DFT results

According to r2SCAN+U, europium digermanide (Cmmm) has a mean Eu spin magnetic moment including the spin polarization it induces of 7.06 μB.
At the r2SCAN+U level, FeTi2O2(PO4)2 (P21/c) shows a mean Fe spin magnetic moment including the spin polarization it induces of 4 μB.
At the r2SCAN+U level, cesium manganese palladium fluoride (Cs4Mn2PdF12) (I4_1/amd) shows a mean Mn spin magnetic moment including the spin polarization it induces of 4 μB.
According to DFT-r2SCAN, Ca2CuFeO3Se (P4/nmm) has a mean Fe spin magnetic moment including the spin polarization it induces of 4.8 μB.
According to DFT-r2SCAN, PdSbF6 (Fm-3m) has a mean Pd spin magnetic moment including the spin polarization it induces of 1.04 μB.
At the DFT-r2SCAN level, rubidium nickel iron sulfide (Rb2NiFeS4) (Fddd) shows a mean Ni spin magnetic moment including the spin polarization it induces of 1.7 μB and a mean Fe spin magnetic moment including the spin polarization it induces of 3.69 μB.
According to r2SCAN+U, cesium europium magnesium antimonide (Cs2EuMgSb2) (P-4m2) has a mean Eu spin magnetic moment including the spin polarization it induces of 6.96 μB.
At the DFT-r2SCAN level, Ag2ReF7 (C2/c) shows a mean Re spin magnetic moment including the spin polarization it induces of 2 μB.
According to r2SCAN+rVV10, C4H8CuN4O8 (C2/c) has a mean Cu spin magnetic moment including the spin polarization it induces of 1 μB.
According to DFT-r2SCAN, Ti2IrAu intermetallic (P4/mmm) has a mean Ti spin magnetic moment including the spin polarization it induces of 0.69 μB.
According to DFT-r2SCAN, yttrium iron nickel silicide (Y2FeNiSi4) (Amm2) has a mean Fe spin magnetic moment including the spin polarization it induces of 1.45 μB.
According to r2SCAN+rVV10, Rb2OsBr2Cl4 (Fmmm) has a mean Os spin magnetic moment including the spin polarization it induces of 2 μB.
At the DFT-r2SCAN level, lithium vanadium chloride (LiV3Cl8) (R-3m) shows a mean V spin magnetic moment including the spin polarization it induces of 2.67 μB.
According to r2SCAN+U, nickel(II) pyrovanadate (C2/m) has a mean Ni spin magnetic moment including the spin polarization it induces of 2 μB.
According to DFT-r2SCAN, LaCrPoO6 (P-31c) has a mean Cr spin magnetic moment including the spin polarization it induces of 2.75 μB.
At the DFT-r2SCAN level, Fe2WAl intermetallic (P4/mmm) shows a mean Fe spin magnetic moment including the spin polarization it induces of 1.75 μB.
According to r2SCAN+U+rVV10, magnesium iron bromide (MgFe2Br8) (C2/m) (remark: Some of its fitted couplings may be false, so none of these values can be relied on) has a mean Fe spin magnetic moment including the spin polarization it induces of 5 μB.
At the r2SCAN+U level, SrZnV(PO4)2 (P-1) shows a mean V spin magnetic moment including the spin polarization it induces of 3 μB.
At the r2SCAN+rVV10 level, cesium sodium technetium chloride (CsNaTcCl6) (P-31c) shows a mean Tc spin magnetic moment including the spin polarization it induces of 3 μB.
At the DFT-r2SCAN level, Ca4SiBi (C2/c) shows a mean Bi spin magnetic moment including the spin polarization it induces of 0.08 μB.
According to r2SCAN+U, CrGeNbO6 (P4_2nm) has a mean Cr spin magnetic moment including the spin polarization it induces of 3 μB.
According to DFT-r2SCAN, calcium tantalum niobium oxide (CaTaNb2O8) (Cmmm) has a mean Nb spin magnetic moment including the spin polarization it induces of 0.50 μB.
According to DFT-r2SCAN, Tl2Ba4Cu2HgO10 (I4/mmm) has a mean Cu spin magnetic moment including the spin polarization it induces of 0.59 μB.
According to r2SCAN+U, calcium tantalum tungsten oxide (CaTaWO6) (P4_2nm) has a mean W spin magnetic moment including the spin polarization it induces of 1 μB.